First-principles data

* MgLaRu in No. 189, (101̄0) facet, 18.8 Å thick film: r²SCAN density of states within about 0.2 eV of the Fermi energy 0.442 states/eV per atom
* antimony(III) telluride in No. 43, Cd atom occupying a Sb lattice site, 1/12 substitution: HSE (remark: doubtful: it includes the strain energy of another functional's geometry) ΔE_sub -0.4 eV